GaAlSb2 [P-4m2], substitutional Ta impurity at the Ga site, atomically ordered alloy; DFT-HSE06 (remark: spin-orbit coupling matters here, and is left out; less sure for a partly filled d or f shell); (0/+1) thermodynamic transition level above the valence band edge 0.21 eV; (0/+1) thermodynamic transition level below the conduction band edge 0.89 eV
cubic La2O3 [Ia-3], interstitial P; DD-RSH-CAM (remark: a lower state may be missing; r2SCAN misplaces the host's 4f levels; the host's gap may be too wide; this method missed its lab check); (+1/+3) thermodynamic transition level above the valence band edge 4.15 eV; (+1/+3) thermodynamic transition level below the conduction band edge 2.06 eV; (-1/+1) thermodynamic transition level above the valence band edge 4.30 eV; (-1/+1) thermodynamic transition level below the conduction band edge 1.92 eV; (-3/-1) thermodynamic transition level above the valence band edge 4.58 eV; (-3/-1) thermodynamic transition level below the conduction band edge 1.64 eV
wurtzite BeO, substitutional Gd impurity at the Be site; G0W0@r2SCAN + r2SCAN relaxation energies (remark: the host's gap may be too narrow; the carriers may be the host's own; not converged with the cell's size; not checked against measurements; 4f levels left out); (0/+1) thermodynamic transition level above the valence band edge 8.53 eV
monoclinic ZrO2 [P2_1/c], complex formed by a substitutional Ca impurity at the Zr site and a H interstitial, energetically preferred configuration in each charge state; DFT-r2SCAN (remark: the pair may not be bound; not checked against measurements); (-3/-1) thermodynamic transition level above the valence band edge 3.68 eV; linear pressure coefficient of ε(-1/-3) − E_VBM 17 meV/GPa; d(E_C − E_T)/dp, -1/-3 level -16 meV/GPa
Al2SbAs [P-4m2], substitutional K impurity at the Al site, atomically ordered alloy; DD-RSH-CAM (remark: spin-orbit coupling matters here, and is left out); (-2/-1) thermodynamic transition level above the valence band edge 0.94 eV; (-2/-1) thermodynamic transition level below the conduction band edge 0.48 eV
α-quartz SiO2 [P3_221], complex formed by a substitutional Mg impurity at the Si site and a substitutional P impurity at the Si site, energetically preferred configuration in each charge state; DFT-HSE06 (remark: its two charges lie on unlike sites or axes; not checked against measurements); (-1/0) thermodynamic transition level above the valence band edge 2.18 eV; linear pressure coefficient of ε(0/-1) − E_VBM 5 meV/GPa; d(E_C − E_T)/dp, 0/-1 level 100 meV/GPa
4H-SiC [P6_3mc], complex formed by a substitutional Al impurity at the Si site and a substitutional O impurity at the C site, energetically preferred configuration in each charge state; DD-r2SCAN (remark: not checked against measurements); (0/+1) thermodynamic transition level above the valence band edge 2.67 eV; linear pressure coefficient of ε(+1/0) − E_VBM 22 meV/GPa; d(E_C − E_T)/dp, +1/0 level -19 meV/GPa
orthorhombic Sb2Se3 [Pnma], W interstitial; DD-RSH-CAM (remark: a lower state may be missing; the guest may have taken a host atom's site; spin-orbit coupling matters here, and is left out; less sure for a partly filled d or f shell; this method missed its lab check); (+2/+3) thermodynamic transition level above the valence band edge 0.87 eV; (+2/+3) thermodynamic transition level below the conduction band edge 0.50 eV; (-1/+2) thermodynamic transition level above the valence band edge 1.00 eV; (-1/+2) thermodynamic transition level below the conduction band edge 0.37 eV
Ga3AlP4 [P-43m], substitutional Sb impurity at the Ga site, atomically ordered alloy; DD-RSH-CAM; (+1/+2) thermodynamic transition level above the valence band edge 1.23 eV; (+1/+2) thermodynamic transition level below the conduction band edge 1.15 eV; (0/+1) thermodynamic transition level above the valence band edge 1.57 eV; (0/+1) thermodynamic transition level below the conduction band edge 0.80 eV
an extra Au atom in fluorosilicate glass (SiOF) with 7% F, mean over cells' lowest sites; r2SCAN+rVV10 on r2SCAN geometries (remark: not checked against measurements; the glass is a bond-switching model; inside a band); (+1/+2) thermodynamic transition level above the valence band edge -0.87 eV
hafnon (HfSiO4), substitutional Ni impurity at the Hf site, energetically preferred configuration in each charge state; DFT-HSE06 (remark: not checked against measurements); (-1/0) thermodynamic transition level above the valence band edge 1.05 eV; linear pressure coefficient of ε(0/-1) − E_VBM -33 meV/GPa; d(E_C − E_T)/dp, 0/-1 level 57 meV/GPa
alpha-Al2O3 [R-3c], complex formed by a substitutional Si impurity at the Al site and a H interstitial, total magnetic moment 0 μB for q = +2 and 1 μB for q = +1; HISS (remark: it has rearranged away from the named sites; one charge is never the lowest (negative U); the pair isn't bound at some charges; this method missed its lab check); (+1/+2) thermodynamic transition level above the valence band edge 6.54 eV; (+1/+2) thermodynamic transition level below the conduction band edge 2.91 eV